WTi2Al3 (Amm2), on the lattice of WTi2Si3 by r2SCAN → average DOS within approximately ±0.2 eV of the Fermi level 0.731 states/eV per atom
Au3Pd4 (I4/mmm) by r2SCAN → average DOS within approximately ±0.2 eV of the Fermi level 0.969 states/eV per atom
LuMn2Sn2 (I4/mmm) by r2SCAN (remark: not the ground state) → average DOS within approximately ±0.2 eV of the Fermi level 0.461 states/eV per atom, spin polarisation in the vicinity of the Fermi level -54.01 %, largest local magnetic moment (spin contribution) 3.942 Bohr magnetons
HfPdCu (I4mm) by WC → average DOS within approximately ±0.2 eV of the Fermi level 0.404 states/eV per atom, mean magnitude of the group velocity on the Fermi surface 4.903 10⁵ m/s
Cu2Sb-type MnAlGe (P4/nmm), -1.5% biaxial strain in the (001) plane by HISS → average DOS within approximately ±0.2 eV of the Fermi level 0.294 states/eV per atom, spin polarisation in the vicinity of the Fermi level -41.53 %, largest local magnetic moment (spin contribution) 3.494 Bohr magnetons [experiment: unstrained MnAlGe (Cu2Sb type, P4/nmm): ordered moment 1.7 μB (for Mn, M(I) site)]
Ti₂Sr₂As₂OF₂ (I4/mmm, tetragonal) by PBEsol → average DOS within approximately ±0.2 eV of the Fermi level 0.415 states/eV per atom
Nb₂TiZr₃Ge₄ (Amm2, orthorhombic), +6.75% shear strain between [001] and [010] by LDA → average DOS within approximately ±0.2 eV of the Fermi level 0.508 states/eV per atom
FeRh2Zn (P4/mmm) by PBEsol → average DOS within approximately ±0.2 eV of the Fermi level 0.427 states/eV per atom, mean magnitude of the group velocity on the Fermi surface 4.177 10⁵ m/s, spin polarisation in the vicinity of the Fermi level 31.44 %, modulus of rigidity (Hill average) 87.49 GPa, VRH-averaged elastic modulus E 231.1 GPa, C11 287.8 GPa